Task: estimate the AM05+U result for NbTiSr2O6 (I4/m, #87).
Answer: electronic DOS in a window of about ±0.2 eV centered on the Fermi energy 0.218 states/eV per atom